Simulation summary

Within PBEsol on HSE06 geometries, a Hf–Zr defect pair (Hf_Al–Zr_Al) in wurtzite AlN (charge 0, spin 1, about Cs symmetry, nucleus: Al with 4 N at 1.87 to 1.92 Å, 4.67 Å from the atom with the most spin) (remark: the ground state is unsure; the isotropic part lacks core polarization) is found to have a ²⁷Al Fermi contact coupling A_iso of 9.05 MHz and a ²⁷Al anisotropic hyperfine constant b (A∥ = a + 2b) of 0.36 MHz.